First-principles data

reaction Ti(N(CH3)2)Cl2* → Ti(N(CH3)2)Cl* + Cl* on Si/Ti-terminated C54-TiSi2(131) (axes a < b < c)
functional: optB88-vdW//rev-vdW-DF2
remark: this method puts whole depositions too far uphill
reaction energy with each species adsorbed separately: -0.02 eV

Mo$_{2}$C (space group Pbcn, #60), germanium diffusion by exchange with a vacancy, substituting for Mo, with an Mo vacancy partner, cell setting a < c < b, rich conditions bounded by the elemental phases or by spontaneous vacancy formation, other compounds neglected
functional: PBEsol on r²SCAN geometries
remark: the same calculation in r2SCAN missed its lab check; diffusion in real samples may be far faster
Q with thermal equilibrium vacancies (Mo-rich limit): 5.36 eV
Q with thermal equilibrium vacancies (C-rich limit): 5.06 eV

otherwise adsorbate-free AlN(10$\bar{1}$0) surface, reaction H2O(g) + Cl* → OH* + HCl(g) (exchange with a surface group; the molecule's H atom bonds to the surface group's Cl atom, and the rest of the molecule stays on the surface) at a surface Al atom, neighbouring N site occupied by H, cell area 1.23 nm²
functional: RPBE//r²SCAN+rVV10
remark: not checked against measurements
E$_{ads}$ before reaction (negative = bound): 0.32 eV
energy change on going from the separated reactants to the separated products: 0.61 eV
E(adsorbed products) − E(separated reactants), before desorption: 0.28 eV
E$_{des}$ (product): 0.33 eV

gaseous Ge(hmds)(OH), name: (bis(trimethylsilyl)amido)(hydroxo)germanium
functional: binary-encounter-Bethe (BEB) theory on Hartree-Fock orbitals with an ωB97M-V threshold
remark: not checked against measurements
k$_{iz}$ (Maxwellian, T$_{e}$ = 2 eV): 6.4e-16 m³/s
k$_{iz}$ (Maxwellian, T$_{e}$ = 3 eV): 5.4e-15 m³/s
k$_{iz}$ (Maxwellian, T$_{e}$ = 5 eV): 3.7e-14 m³/s
k$_{iz}$ (Maxwellian, T$_{e}$ = 10 eV): 2e-13 m³/s

wurtzite GaN, complex formed by boron substituting for gallium and manganese substituting for gallium (BGa–MnGa), charge +1, C1 symmetry, local vibrational mode: the highest of 10
functional: r2SCAN meta-GGA
remark: may lie within the host's longitudinal optical band
fractional contribution of the defect's boron atom to the kinetic energy of the mode: 0.41
mode kinetic energy fraction on N at 1.67 Å from the defect B atom (higher value of 2 such neighbors): 0.15
mode kinetic energy fraction on N at 1.65 Å from the defect B atom (higher value of 2 such neighbors): 0.08
kinetic energy distribution (KED) fraction for the more weakly contributing of 2 N atoms located 1.67 Å from the defect B: 0.07
kinetic energy distribution (KED) fraction for the more weakly contributing of 2 N atoms located 1.65 Å from the defect B: 0.04
tilt of the defect B atom's oscillation direction away from the c-axis: 86 deg

α-Al$_{2}$O$_{3}$, complex formed by hafnium substituting for aluminum and nitrogen substituting for oxygen (HfAl–NO), q = +1, S = 1/2, approximately C1 symmetry
functional: PBEsol on HSE06 geometries
total spin population on the Al atoms: 0.01 electrons
total spin population on the Hf atoms: 0.01 electrons
total spin population on the N atoms: 0.72 electrons
total spin population on the O atoms: 0.25 electrons

In-Ga-Zn oxide (amorphous, 4:2:3 metal atomic ratio), O atom (neighbours In at 2.10 Å (which has 5 O), In at 2.15 Å (5 O), In at 2.21 Å (5 O), In at 2.52 Å (6 O); 2.56 Å from the defect) at an O vacancy (charge 0; the missing O was bonded to 3 In; nearest metals In at 1.5 Å, In at 2.1 Å, In at 2.5 Å, Zn at 2.8 Å and Zn at 3.3 Å), spectrum broadened by 1 eV, photon energies calibrated using the experimental ZnO peak
functional: r²SCAN with a full core hole
remark: not checked against measurements; a learned potential made the glass
X-ray absorption cross-section σ at O K-edge peak 1 of 4: 0.68 Mb
maximum cross-section σ$_{max}$ of O K-edge absorption peak 2 of 4: 0.68 Mb
O K-edge absorption cross section at the 3rd of 4 peaks: 0.62 Mb
σ$_{peak}$ (O K-edge, peak 4 of 4): 0.43 Mb

hydroxylated (001) surface of anatase TiO$_{2}$ with 4.7 terminal OH groups per nm², intact adsorbed HfF4, surface concentration Γ = 0.78 nm⁻²
functional: r²SCAN on r²SCAN+rVV10 geometries
remark: the real surface's full reconstruction is left out
E$_{vac}$(with adsorbate) − E$_{vac}$(without adsorbate): 0.07 eV